Calculated properties

formula  space group  functional  density [g/cm³]  energy above competing phases [meV/atom]  states at Fermi level [per eV per atom]
Sm$_{3}$Bi$_{7}$  No. 71  r2SCAN+rVV10  10.20  27  0.54